DFT results

Formula & Case & Theory & Remark & Energy of the initial state relative to the neutral passivated site alone and a free H atom [eV] & Energy of the final state relative to the neutral passivated site alone and a free H atom [eV] \\
\hline
an As dangling bond (backed by two Ga and one Al) near the interface of Al2O3 on As-terminated GaAs(001) & 1.0 Å into the GaAs from interface 2, the lower As-terminated (001) face of GaAs against Al2O3, total charge 0, reaction: among the atoms of As• + HF, a step that breaks As-H and Al-F and forms As-H and Al-F & RPBE & one path at one site in one model; an end point may not be fully relaxed; not checked against measurements & -2.64 & -1.61 \\